When AlNb2Mo in Immm is calculated with MACE-MPA-0 (machine-learned potential), the shear modulus (Hill average) is 62.31 GPa, the Young's modulus (Hill average) is 166.3 GPa, the Poisson's ratio (Hill average) is 0.335, the longitudinal speed of sound in a polycrystal is 5.740 km/s, the transverse speed of sound in a polycrystal is 2.860 km/s and the elastic Debye temperature is 372.9 K.

When tetragonal V4W4Ta in I4/mmm is calculated with SevenNet-0 (machine-learned potential), the shear modulus (Hill average) is 29.38 GPa, the Young's modulus (Hill average) is 84.71 GPa, the elastic constant C11 is 276.8 GPa, the elastic constant C12 is 216.2 GPa, the elastic constant C13 is 220.2 GPa and the elastic constant C33 is 323.7 GPa.